NaVSi2O6 pyroxene | AM05 | local spin moment on V 1.47 μB
V2CAs MAX phase | revTPSS | local spin moment on V 0.00 μB
Pb2(VO)3(SeO3)5 (space group Pnma, No. 62), using the r2SCAN+U-optimized structure | PBEsol with its own U and V | local spin moment on V 0.73 μB
D022 vanadium trialuminide (space group I4/mmm, No. 139) | DFT-LDA | local spin moment on V 0.00 μB